Calculated properties

Compound, Symmetry, System, Functional, Remark, Result
rutile TiO₂, "P4₂/mnm, tetragonal", Rh at the Ti position (Rh_Ti), HSE06, -, emission width at 300 K (electron capture at charge 0) 0.60 eV
wurtzite Al0.75Sc0.25N with Ca on 4.17% of the cation sites and O on 4.17% of the anion sites, -, "stress-free, one quasi-random Al34Sc12Ca2N46O2 cell, lowest unconstrained path found for polarization reversal in 48 formula units", HSE06 on r2SCAN+rVV10 geometries, not checked against measurements, switching barrier 66.7 meV per formula unit
the reaction CH3CH2I* → C2H5* + I* on Ru(0001) precovered with 1.9 (EtCp) per nm², -, 1.59 nm² cell, RPBE//rev-vdW-DF2, further bonds break past the saddle, activation barrier from the adsorbed reactant 0.14 eV; reverse activation barrier from the separately adsorbed products 0.69 eV
monoclinic ZrO₂, "P2₁/c, monoclinic", "Pb at the Zr position (Pb_Zr), charge +1, spin 1/2, about C1 symmetry, nucleus: Zr with 7 O at 2.08 to 2.23 Å, 2.08 Å from the atom with the most spin", PBEsol on HSE06 geometries, -, quadrupole coupling eQVzz/h of ⁹¹Zr -33.7 MHz; net spin on the atom (in its Voronoi cell) -0.013 electrons
clean TiN(100) after substituting O for N at 5.6 nm⁻², -, "recoil ejection of TiO from the surface, Ti at z_top − 0.27 Å (z_top = highest atom), TiO kicked as one unit along the outward normal with its shared ligands, bonded to the surface via 3 Ti-N, 1 Ti-O and 4 O-Ti, A = 0.71 nm², T = 0 K, 11.17 eV recoil, single trajectory", r2SCAN molecular dynamics, -, force pulling the TiO back (at 9.2 fs) 3.01 eV/Å; force pulling the TiO back (at 19.35 fs) 4.09 eV/Å; force pulling the TiO back (at 30.47 fs) 4.51 eV/Å; force pulling the TiO back (at 43.15 fs) 3.30 eV/Å; force pulling the TiO back (at 60.35 fs) 1.60 eV/Å; force pulling the TiO back (at 79.23 fs) 2.16 eV/Å
amorphous In-Ga-Zn-O (In:Ga:Zn = 3:1:1), -, "O atom (neighbours Zn at 1.99 Å (which has 4 O), In at 2.15 Å (5 O), In at 2.15 Å (5 O), In at 2.17 Å (6 O); 2.56 Å from the defect) at an O vacancy (charge 0; the missing O was bonded to 4 In; nearest metals In at 1.8 Å, In at 2.1 Å, In at 2.4 Å, In at 2.6 Å and In at 3.8 Å), spectral broadening 1 eV, measured ZnO peak used as the energy calibration standard", LAK with a full core hole on r2SCAN geometries, such values missed their lab check; a learned potential made the glass, onset of the O K-edge absorption (where the cross-section reaches 0.25 Mb) 531.41 eV; centroid of the O K-edge absorption (over 528 to 548 eV) 538.38 eV; peak energy of the O K-edge absorption (1st of 2 peaks) 534.7 eV; peak energy of the O K-edge absorption (2nd of 2 peaks) 537.7 eV
amorphous InGaZnO₄ (a-InGaZnO₄), -, "Ga atom (neighbours O at 1.88, 1.92, 1.98, 2.03 and 2.04 Å; nearest metal Zn at 3.06 Å; 5.62 Å from the defect) at an O vacancy with one H 2.5 Å away (charge 0; as H on metal; the missing O was bonded to 2 In and 2 Zn; the metals nearest to the vacant site are In at 2.3 Å, Zn at 2.4 Å, Zn at 2.4 Å, In at 2.8 Å and Zn at 2.9 Å)", LAK on r2SCAN geometries, a learned potential made the glass; it may ionize in a larger cell; this form is never the stable one in HSE06, net s spin on the atom (in its PAW sphere) 0.008 electrons; net p spin on the atom (in its PAW sphere) 0.004 electrons; net d spin on the atom (in its PAW sphere) 0.001 electrons
gaseous P(OH)3, -, name: trihydroxyphosphine, G0W0@ωB97X-D3(BJ)//ωB97X-D3(BJ), -, "binding energy of occupied level 7 (counted from the highest, with levels of like energy grouped) 18.3 eV; binding energy of occupied level 8 (counted from the highest, with levels of like energy grouped) 18.8 eV"
"Si0.5Ge0.5(100)-(2×1), with one Cl on each dimer atom", -, "etch step (*Si)GeCl3 + H(g) → *Si• + GeHCl3(g) (H• breaking the last Ge-Si back bond, from the Ge side; once the site has reacted with 2 Cl2), at a site where one Ge atom starts bonded to Cl at 2.17, Cl at 2.17, Cl at 2.17, Si at 2.52 Å, 1.22 nm² cell", rev-vdW-DF2//r2SCAN+rVV10, not checked against measurements; includes the strain of a crowded layer; one random arrangement of the alloy, "adsorption energy before reaction (negative if bound) -0.08 eV; reaction energy (from the separated reactants to the separated products, at the best site found) -2.92 eV"
isolated W adatom on a pseudomorphic Cu monolayer on Ir(111), -, -, RPBE, "not checked against measurements; the adatom is metastable, as it's lower once it enters or rearranges the surface; it may sink or react before it hops; it's partly embedded in the top layer; the added element's arrangement is assumed", hopping diffusion barrier in the easiest direction 1.493 eV; barrier for exchange with a surface atom 0.042 eV
amorphous In-Ga-Zn-O (In:Ga:Zn = 2:1:3), -, "In atom (bonded to 6 O at 2.12 to 2.59 Å), pristine, quenched model 5", r2SCAN with semicore states, "such values missed their lab check, which had only other elements; a learned potential made the glass; the sign means little, as η is near 1", quadrupole coupling C_Q of ¹¹⁵In -206 MHz
non-crystalline As₂Se₃, -, "reaction As-Se + HCl → As-Cl + H-Se of one molecule with one As-Se bond, at the saddle point for breaking one 2.42 Å bond between the attacked As (bonded to 3 Se) and the leaving Se (bonded to 2 As, bond angle 105°), selected for its low transition state", r2SCAN+rVV10, a learned potential made the glass; the attacked bond doesn't fully break, imaginary wavenumber with the rest of the glass held still 134 cm-1; distance from the attacked As to the leaving Se 2.63 Å; distance from the attacked As to the molecule's Cl 3.05 Å; distance from the molecule's Cl to the transferred H 2.10 Å; distance from the leaving Se to the transferred H 1.53 Å